DFT results

HSE06 gives a neutral Ti-on-S antisite (4-fold site) in a sheet of titanium trisulfide (simulation box of 32 atoms) (remark: doubtful) an ionization energy of 6.48 eV.
r2SCAN+D3(BJ)-ATM gives the LaAuO (11-20) surface [R-3m] (10.1-Å-thick slab) an ionization energy of 3.69 eV.
r2SCAN predicts that the (101) surface of Sc5ZrIn4 [P4/mmm] (9.7 Å film) has a work function of 3.52 eV.
mBEEF gives Ba<sub>8</sub>SbAs<sub>3</sub>H<sub>4</sub> [I4mm] (remark: doubtful: it includes the strain energy of another functional's geometry) an energy of mixing from Ba2SbH and Ba2AsH in the P4/nmm structure of 6.008 meV/atom.
PBEsol predicts that Sc<sub>3</sub>CoIn<sub>3</sub>Ge<sub>2</sub> [P-62m] has a calculated band gap of 0.00 eV.
r2SCAN predicts that Ge<sub>9</sub>C [Imm2] has a density of states within about 0.2 eV of the Fermi level of 0.041 states/eV per atom.
r2SCAN predicts that CsPdO6I [P312] (remark: doubtful) has a hole mass (harmonic mean over directions) of 4.114 m_e.
SOGGA predicts that the WMnFeAl (110) surface [F-43m] (8.2-Å-thick slab) has a net magnetic moment of 0.46 μB/atom.
SOGGA11 gives a neutral Co-on-Sn antisite in Fe2CoSnN [P4/mmm] (30-atom cell, from the pure elements) (remark: doubtful: it includes the strain energy of another functional's geometry) a formation energy of -0.30 eV.
HSE06 gives a neutral O interstitial in CaPtZnAl<sub>2</sub> [I4mm] (simulation box of 25 atoms) a density of states within about 0.4 eV of the Fermi level of 0.360 states/eV per atom.
PBEsol gives Ba<sub>2</sub>ZnGa<sub>4</sub>Ge<sub>3</sub> [P-4m2] a density of states within about 0.4 eV of the Fermi level of 0.299 states/eV per atom.
r2SCAN gives HfNb<sub>3</sub>Mo<sub>2</sub>N<sub>6</sub> [P3m1] a density of states within about 0.4 eV of the Fermi level of 0.392 states/eV per atom.